{"formula": "near-interface N_O in an a-HfO2/a-In3GaZn2O8 stack", "case": "at a depth of 2.6 Å in amorphous In3GaZn2O8 from interface 1", "xc": "TASK", "remark": "one site in one model; the glass itself may hold the carrier; includes a wider rearrangement of the stack; its depth differs with its charge; the same calculation in HSE06 missed its lab check", "(+5/+4) charge transition level above the a-In3GaZn2O8 VBM [eV]": 0.75, "(+4/-1) charge transition level above the a-In3GaZn2O8 VBM [eV]": 0.78}